Formula; Symmetry; Functional; Formation energy from the elements [eV per atom]
Lu₃Se₂SF₃; R32, No. 155; r²SCAN; -3.08